Calculated properties

Hg$_{4}$In$_{3}$Ga$_{5}$S$_{16}$ in I$\bar{4}$
functional: r2SCAN+rVV10
calculated density: 5.02 g/cc
energy relative to competing phases: 24 meV atom⁻¹
crystal binding energy relative to isolated atoms: 3.33 eV/atom

LaB3O6 in P21/c
functional: r²SCAN
calculated density: 4.88 g/cc
energy relative to competing phases: 2 meV atom⁻¹
crystal binding energy relative to isolated atoms: 6.94 eV/atom
lab value: LaB3O6 (C2/c): density = 4.2 g/cm³ (single crystal, X-ray density, X-ray diffraction)

johachidolite (CaAlB$_{3}$O$_{7}$)
functional: r²SCAN
calculated density: 3.45 g/cc
energy relative to competing phases: -5 meV atom⁻¹
crystal binding energy relative to isolated atoms: 6.63 eV/atom
lab value: density = 3.44 g/cm³ (johachidolite)

Sc$_{2}$TcCo in Fm$\bar{3}$m
functional: r²SCAN
calculated density: 6.26 g/cc
energy relative to competing phases: 136 meV atom⁻¹
crystal binding energy relative to isolated atoms: 4.90 eV/atom
N(E$_{F}$): 0.60 per eV per atom

LaMgSb in I4/mmm
functional: r²SCAN
calculated density: 5.59 g/cc
energy relative to competing phases: 69 meV atom⁻¹
crystal binding energy relative to isolated atoms: 3.68 eV/atom
N(E$_{F}$): 0.38 per eV per atom

NaVN$_{2}$ in Cmce
functional: r²SCAN
calculated density: 2.91 g/cc
crystal binding energy relative to isolated atoms: 4.65 eV/atom

rock-salt CsH
functional: r²SCAN
calculated density: 3.42 g/cc
energy relative to competing phases: -69 meV atom⁻¹
crystal binding energy relative to isolated atoms: 1.77 eV/atom
lab value: density = 3.41 g/cm³ (cubic), cohesive energy = 82 kcal/mol

SrErAl$_{4}$ in P6/mmm
functional: r²SCAN
calculated density: 4.26 g/cc
energy relative to competing phases: 68 meV atom⁻¹
N(E$_{F}$): 0.49 per eV per atom

La3Lu3Se7S2 in P21/m
functional: r²SCAN
calculated density: 6.53 g/cc
energy relative to competing phases: 32 meV atom⁻¹
crystal binding energy relative to isolated atoms: 5.49 eV/atom

TaNb$_{4}$Te$_{3}$S in Cm
functional: r2SCAN+rVV10
calculated density: 8.78 g/cc
energy relative to competing phases: 73 meV atom⁻¹
crystal binding energy relative to isolated atoms: 5.65 eV/atom
N(E$_{F}$): 0.51 per eV per atom

ScBeCH in P3m1
functional: r²SCAN
calculated density: 3.49 g/cc
energy relative to competing phases: 47 meV atom⁻¹
crystal binding energy relative to isolated atoms: 4.97 eV/atom
N(E$_{F}$): 0.01 per eV per atom

HfHgB in P-3m1
functional: r²SCAN
calculated density: 13.80 g/cc
energy relative to competing phases: -1 meV atom⁻¹
crystal binding energy relative to isolated atoms: 4.92 eV/atom
N(E$_{F}$): 0.19 per eV per atom

GaAlS$_{3}$ in Pnma
functional: r2SCAN+D4
calculated density: 3.20 g/cc
energy relative to competing phases: 38 meV atom⁻¹

InTeI in P2$_{1}$/c
functional: r2SCAN+rVV10
calculated density: 5.24 g/cc
energy relative to competing phases: -27 meV atom⁻¹
crystal binding energy relative to isolated atoms: 2.73 eV/atom
lab value: density = 5.07 g/cm³ (monoclinic, experimental density, not X-ray)

Ta$_{9}$O$_{21}$(AsO$_{4}$) in I$\bar{4}$
functional: r²SCAN
calculated density: 7.41 g/cc
energy relative to competing phases: -18 meV atom⁻¹
crystal binding energy relative to isolated atoms: 7.09 eV/atom

tetragonal BiOBr in P4/nmm
functional: r2SCAN+rVV10
calculated density: 8.08 g/cc
energy relative to competing phases: -90 meV atom⁻¹
crystal binding energy relative to isolated atoms: 3.59 eV/atom
lab value: density = 8.08 g/cm³ (tetragonal, 298 K)

Li$_{2}$Nb$_{8}$Rh$_{7}$Pt$_{2}$ in I4/mmm
functional: r2SCAN+rVV10
calculated density: 10.66 g/cc
energy relative to competing phases: 37 meV atom⁻¹
crystal binding energy relative to isolated atoms: 6.29 eV/atom
N(E$_{F}$): 0.72 per eV per atom

ZnIr2Se4 in P-3m1
functional: r²SCAN
calculated density: 8.19 g/cc
energy relative to competing phases: 188 meV atom⁻¹
crystal binding energy relative to isolated atoms: 4.01 eV/atom

BaRu$_{4}$B$_{4}$ in P4$_{2}$/n
functional: r²SCAN
calculated density: 8.25 g/cc
energy relative to competing phases: 74 meV atom⁻¹
crystal binding energy relative to isolated atoms: 6.06 eV/atom
N(E$_{F}$): 0.73 per eV per atom

Li$_{2}$ZnSnO$_{4}$ in I$\bar{4}$
functional: r2SCAN+rVV10
calculated density: 4.67 g/cc
energy relative to competing phases: 99 meV atom⁻¹
crystal binding energy relative to isolated atoms: 4.38 eV/atom

PaIr in Cmcm
functional: r²SCAN
calculated density: 16.30 g/cc
energy relative to competing phases: -178 meV atom⁻¹
crystal binding energy relative to isolated atoms: 7.72 eV/atom
N(E$_{F}$): 1.14 per eV per atom

Dy$_{5}$Pd$_{2}$In in I4/mcm
functional: r²SCAN
calculated density: 9.25 g/cc

CdBeAl$_{2}$Se$_{5}$ in P1
functional: r2SCAN+rVV10
calculated density: 4.48 g/cc
energy relative to competing phases: 36 meV atom⁻¹
crystal binding energy relative to isolated atoms: 3.83 eV/atom

ThNiSb in F$\bar{4}$3m
functional: r²SCAN
calculated density: 9.79 g/cc
energy relative to competing phases: 119 meV atom⁻¹
crystal binding energy relative to isolated atoms: 5.16 eV/atom
N(E$_{F}$): 0.73 per eV per atom

Y2NiSi2 in C2/m
functional: r²SCAN
calculated density: 5.14 g/cc
energy relative to competing phases: 21 meV atom⁻¹
crystal binding energy relative to isolated atoms: 5.30 eV/atom
N(E$_{F}$): 0.46 per eV per atom

La$_{3}$Sc in Pm$\bar{3}$m
functional: GGA-PBE
calculated density: 5.70 g/cc
crystal binding energy relative to isolated atoms: 4.17 eV/atom
N(E$_{F}$): 1.28 per eV per atom

NaCl-type KI
functional: r2SCAN+rVV10
calculated density: 3.21 g/cc
energy relative to competing phases: -277 meV atom⁻¹
crystal binding energy relative to isolated atoms: 2.88 eV/atom
lab value: density = 3.13 g/cm³ (B1), cohesive energy = 2.7 eV per atom

half-Heusler LuPtSb
functional: r²SCAN
calculated density: 11.93 g/cc
energy relative to competing phases: -215 meV atom⁻¹
crystal binding energy relative to isolated atoms: 5.50 eV/atom

La$_{4}$Bi in I4/m
functional: r2SCAN+rVV10
calculated density: 7.59 g/cc
energy relative to competing phases: 131 meV atom⁻¹
crystal binding energy relative to isolated atoms: 4.32 eV/atom
N(E$_{F}$): 1.26 per eV per atom

Ti4N5 in C2/m
functional: GGA-PBE
calculated density: 4.62 g/cc
energy relative to competing phases: 33 meV atom⁻¹
crystal binding energy relative to isolated atoms: 6.77 eV/atom
N(E$_{F}$): 0.22 per eV per atom

Na$_{2}$PdCl$_{6}$ in P$\bar{3}$1m
functional: vdW-DF-cx
calculated density: 2.53 g/cc
energy relative to competing phases: 35 meV atom⁻¹

KPF6 in R-3
functional: r²SCAN
calculated density: 2.96 g/cc
energy relative to competing phases: -193 meV atom⁻¹
crystal binding energy relative to isolated atoms: 4.19 eV/atom
lab value: KPF6 (phase not stated): density = 2.591 g/cm³